Calculated properties

According to PBE, hafnium zirconate (HfZrO4) in P-4m2, #115 (remark: doubtful) has a direction-averaged hole mass mh (harmonic mean) of 1.269 m_e.
At the PBEsol level, Au3In3Ti2 in Amm2, #38 shows an enthalpy of formation of -0.22 eV atom⁻¹.
According to MACE-MPA-0 (machine-learned potential), Ag2PtSn in F-43m has a cell volume per atom of 18.3 Å^3/atom.
According to LDA, AgSScSe in Cc, #9 (remark: doubtful) has a direction-averaged hole mass mh (harmonic mean) of 1.083 m_e.
According to LAK, LiNi in Pm-3m has an enthalpy of formation of 0.25 eV atom⁻¹.
According to PBE, a 2D form of stannous sulfide (SnS) (+3% biaxial strain in its plane) (remark: without LO-TO splitting) has a maximum zone-center phonon frequency (no LO-TO splitting) of 297 cm^-1.
According to HSE06@PBE, Ge2O6Sn in C2/c, #15 (-0.5% biaxial strain in the (001) plane) has a calculated minimum direct band gap of 4.217 eV.
At the AM05 level, C2NbSi in P63mc, #186 shows a density of states N(E) averaged over approximately EF ± 0.2 eV of 0.409 states/eV per atom.
According to r2SCAN, Cr2KMn6O16 in P-1, #2 has a largest atomic spin magnetic moment of 2.990 Bohr magnetons.
At the PBE level, MgTiNi2Bi2 in R3m (remark: doubtful: the gap is so narrow that the bands may be crossed or inverted) shows a calculated E_gap of 0.08 eV.
According to vdW-DF-cx, ReSSe in P-3m1 (on the lattice of WSSe) has a density of states N(E) averaged over approximately EF ± 0.2 eV of 0.732 states/eV per atom.
According to LDA, LiMgPdSn-type CoCrFeGa (remark: doubtful: the cells may be in different spin or electronic states, so their differences needn't come from the stated change) has a largest atomic spin magnetic moment of 1.478 Bohr magnetons.
According to vdW-DF-C09, SSe2Sn3 in P-3m1, #164 (at 3 GPa) has a lowest zone-center optical phonon frequency (negative if imaginary) of 71.10 cm^-1.
At the PBE level, AlIn3O6 in R3, #146 (+0.8% biaxial strain in the (0001) plane) (remark: doubtful) shows a direction-averaged hole mass mh (harmonic mean) of 2.995 m_e.
At the PBEsol level, hcp Ni in P63/mmc shows a magnetization M of 0.63 μB/atom. When Ni (fcc, Fm-3m) is measured, the saturation moment per atom is 0.61 μB (0 K).
According to PBE, Al2AsGa2N3 in Cm, #8 has an enthalpy of formation of -0.46 eV atom⁻¹.